{"compound": "IrBiTe", "space_group": "P213", "system": "(001) facet, 9.8 Å thick layer", "method": "HSE06 hybrid DFT", "electron affinity χ [eV]": 4.46}
{"compound": "Rb2NiBr5", "space_group": "I4mm", "system": "(100) facet, 11.1 Å thick layer", "method": "r2SCAN meta-GGA", "electron affinity χ [eV]": 5.83}
{"compound": "In3Ga3SeTe5", "space_group": "Cm", "system": "sheet, 1 layer", "method": "HSE06+D3", "remark": "doubtful", "electron affinity χ [eV]": 3.42}
{"compound": "TiSn4S5Se5", "space_group": "Cm", "system": "2D form, layer number N = 1", "method": "DFT-LDA", "remark": "doubtful", "electron affinity χ [eV]": 5.88}
{"compound": "MgCdS2", "space_group": "Cm", "system": "(010) facet, 4.1 Å thick layer", "method": "DFT-LDA", "electron affinity χ [eV]": 3.49}
{"compound": "CaZnO2", "space_group": "Pnma", "system": "(001) facet, 5.3 Å thick layer", "method": "HISS", "electron affinity χ [eV]": 2.36}
{"compound": "In4GaP5", "space_group": "I-4", "system": "(100) surface, 18.3 Å film", "method": "r2SCAN+D3(BJ)-ATM", "electron affinity χ [eV]": 3.42}
{"compound": "YSO", "space_group": "Cmce", "system": "(110) facet, 7.7 Å thick layer", "method": "HSE06 hybrid DFT", "electron affinity χ [eV]": 2.05}
{"compound": "Sn2InSbTe5", "space_group": "P21", "system": "2D form, N = 2 layers", "method": "rVV10", "electron affinity χ [eV]": 3.85}
{"compound": "WReS4", "space_group": "P-1", "system": "sheet, 1 layer", "method": "HSE06+D3(BJ)", "electron affinity χ [eV]": 5.63}
{"compound": "TiGeO4", "space_group": "I-4m2", "system": "(100) facet, 3.7 Å thick layer", "method": "r2SCAN meta-GGA", "electron affinity χ [eV]": 4.48}
{"compound": "Al4PAsSb2", "space_group": "Cm", "system": "(010) facet, 10.4 Å thick layer", "method": "DFT (PBEsol)", "electron affinity χ [eV]": 4.57}
{"compound": "Cs2In2As2S", "system": "(110)-oriented film, ca. 12 Å thick, in the ordered crystal's own setting, outermost Cs sites occupied by K", "method": "DFT-LDA", "electron affinity χ [eV]": 2.77}
{"compound": "Rb3OI", "space_group": "P63/mmc", "system": "(11-20) facet, 15.4 Å thick layer", "method": "HSEsol+SOC", "electron affinity χ [eV]": 0.89}
{"compound": "TlAlPo2", "space_group": "I4/mcm", "system": "(101) facet, 5.4 Å thick layer", "method": "DFT-LDA", "electron affinity χ [eV]": 3.62}
{"compound": "InGa4P5", "space_group": "R3m", "system": "(11-20) facet, 7.8 Å thick layer", "method": "DFT-LDA", "electron affinity χ [eV]": 4.28}
{"compound": "YScTe3", "space_group": "P21/m", "system": "(010) facet, 6.3 Å thick layer", "method": "optPBE-vdW", "electron affinity χ [eV]": 4.48}
{"compound": "Zn5S2Te3", "space_group": "I-4m2", "system": "(100) facet, 8.2 Å thick layer", "method": "DFT (PBEsol)", "electron affinity χ [eV]": 3.63}
{"compound": "Zn3SeTe2", "space_group": "P63mc", "system": "(10-10) facet, 10.9 Å thick layer", "method": "HSE06 hybrid DFT", "electron affinity χ [eV]": 3.47}
{"compound": "titania", "space_group": "Pnma", "system": "(001) facet, 18.1 Å thick layer", "experimental value": "TiO2 (phase not stated): electron affinity 4 eV", "method": "WC", "electron affinity χ [eV]": 4.10}
{"compound": "ZrSnS4", "space_group": "Cm", "system": "2D form, N = 2 layers", "method": "r2SCAN+SOC", "electron affinity χ [eV]": 6.23}
{"compound": "HfAs", "space_group": "Cmcm", "system": "(001) facet, 4.4 Å thick layer", "method": "r2SCAN+SOC", "electron affinity χ [eV]": 4.16}
{"compound": "cesium magnesium tribromide", "space_group": "P63/mmc", "system": "(10-10) facet, 6.5 Å thick layer", "method": "HSE06 hybrid DFT", "electron affinity χ [eV]": 1.20}
{"compound": "Ag3AsSe4", "space_group": "Pmn21", "system": "(100) facet, 11.9 Å thick layer", "method": "HSE06 hybrid DFT", "electron affinity χ [eV]": 3.83}